| compound | symmetry | theory | result |
|---|---|---|---|
| VPd2Cu2 | C2/m | r2SCAN meta-GGA | shear modulus G 65.0 GPa; modulus of elasticity in tension 173 GPa; Poisson ratio 0.33; mass density 9.75 g cm⁻³; bulk modulus B 166 GPa; universal anisotropic index 1.2 |
| Sr2RhPtSn4 | Amm2 | r2SCAN meta-GGA | g(EF) 0.37 per eV per atom |
| YCo2SiP | I4mm | r2SCAN meta-GGA | K0 154 GPa |
| Sm2MgGe2 | P4/mbm | r2SCAN meta-GGA | average QTAIM charge of Sm 1.33 e; average QTAIM charge of Mg 0.94 e; average QTAIM charge of Ge -1.80 e |
| C15H12BrNO | P21 | r²SCAN+rVV10 shifted to the HSE06 gap | index of refraction at 589 nm for light polarized 31° from the c-axis 1.88; index of refraction along b at a wavelength of 589 nm 2.14; refractive index at 589 nm in a direction 24° from the a axis 2.69 |
| C20H14S2 | P-1 | r²SCAN+rVV10 | hole effective mass along a direction 13° from [11−1] 38 m0 |
| C14H10Li2O6 | P21/c | HSE06 hybrid DFT | theoretical E_gap 1.79 eV |
| Sc3ZnC4 | Immm | r2SCAN meta-GGA | K0 159 GPa |